Mg2InN in P-3m1 by r2SCAN → magnetization M 0.00 Bohr magnetons per atom
tetragonal CdBeSe2 (cadmium beryllium selenide) in I-42d, temperature: 300, bands: hse06, carriers: holes, doping: 19 by strained cells' levels (r2SCAN, without spin-orbit coupling) → hole deformation potential 1.2 eV